crystal & symmetry & theory & d ln M/d ln V & bulk modulus [GPa] \\
\hline
CuNiPdO4 & Imma & r2SCAN+U & 1.05 & 164 \\
Ag6TiF12 & R-3 & r²SCAN & -0.01 & 61.7 \\
Ti3Cr2Ge3 & P63/mcm & r²SCAN & 1.98 & 116 \\
Ti3Zn2Al2 & Cmmm & r²SCAN & 2.51 & 118 \\